Computed values

monoclinic CaTl₂Br₄ (C2/m) was studied in LDA (remark: doubtful: it relaxed to a cell whose proportions differ from the given one's by over 8%), where its formation energy from the elements equals -1.63 eV per atom.
Within PET-OMat-S (machine-learned potential), orthorhombic Ta₅W (Cmmm) is found to have a V/N of 17.9 Å³ per atom.
Ba2Ag2SeTeF2 (P4mm) (+3% biaxial strain in the (100) plane, other dimensions held) was studied in r2SCAN (remark: without LO-TO splitting), where its highest Γ-point phonon frequency equals 240 cm⁻¹.
orthorhombic ordered GaSBr₀.₅I₀.₅ (Pmm2) was studied in HSE06+D3(BJ), where its formation energy from the elements equals -0.84 eV per atom.
triclinic RbCdSbBr₃Cl₃ (P1) (+0.8% axial strain in the [100] direction) was studied in HSE06, where its computed band gap equals 3.95 eV.
Hf2N2Se (Immm) was studied in WC, where its formation energy from the elements equals -1.91 eV per atom.
orthorhombic Ba₂GaSi (Amm2) was studied in SevenNet-0 (machine-learned potential), where its softest optical mode frequency at q = 0 (negative if unstable) equals 39.94 cm⁻¹.
rhombohedral Mo₃Co₃Al₂ (R32) (at 12 GPa) was studied in EAM (force field), where its V/N equals 13.7 Å³ per atom.
trigonal ZrTi₅O₃ (P31m) was studied in SevenNet-0 (machine-learned potential), where its S-wave velocity of the polycrystalline material equals 3.537 km/s and its Debye temperature from elastic constants equals 504.9 K.
trigonal Ir₂Si₃ (P3̄m1) was studied in HSEsol, where its computed band gap equals 0.00 eV.
Within LDA, monoclinic ordered MgSiP₀.₅Sb₀.₅As (C2) is found to have a directionally averaged hole effective mass (harmonic mean) of 0.231 m_0 and an energy of mixing ΔE_mix (reference states: Mg₂Si₂PAs₃ and Mg₂Si₂PSb₃, both in space group C2) of 7.245 meV per atom.
Within PBEsol, tetragonal Cs₂ZnF₄ (I4/mmm) is found to have a V/N of 18.6 Å³ per atom.
trigonal Ga₂AlPSb₂ (P3m1) ((101̄0) biaxial strain, ε = +2%) was studied in HISS, where its V/N equals 26.4 Å³ per atom.
RbNa2H3 (Immm) (on the lattice of CsNa2H3) was studied in RS-DDH+SOC, where its computed band gap equals 5.21 eV.
Within rVV10, monoclinic TiSe₂Br₂ (C2/m) (with the lattice vectors of ZrSe₂Br₂) is found to have a softest optical mode frequency at q = 0 (negative if unstable) of 48.96 cm⁻¹.
Within MACE-MPA-0 (machine-learned potential), rhombohedral ScInSSe (R3m) (remark: without LO-TO splitting) is found to have a highest Γ-point phonon frequency of 278 cm⁻¹.